compound & case & method & remark & result \\
\hline
the gas-phase reaction MoOCl4 + Si(OH)3(Si(OH)3) → MoO(Si(OH)3)Cl3 + SiCl(OH)3 & second reactant: a molecular model of an oxygen vacancy, which is an Si-Si bond; surface modeled: silica & r2SCAN-D4 on a saddle from the learned potential OrbMol-v2 & not checked against measurements; DFT didn't confirm this saddle & relative electronic energy ΔE of the singlet TS (separated reactants as zero) 83.6 kJ/mol \\
bimolecular gas-phase insertion step SiH2 + RuCl4 → Ru(SiH2Cl)Cl3 & - & ωB97M-V on a saddle from the learned potential OrbMol-v2 & not checked against measurements; DFT didn't confirm this saddle; a ground state's spin is unsure & zero-point-exclusive TS energy relative to the reactants at infinite separation (S = 0 path, elementary step 1 of 2) -27.7 kJ/mol; zero-point-exclusive TS energy relative to the reactants at infinite separation (S = 0 path, elementary step 2 of 2) -309.6 kJ/mol \\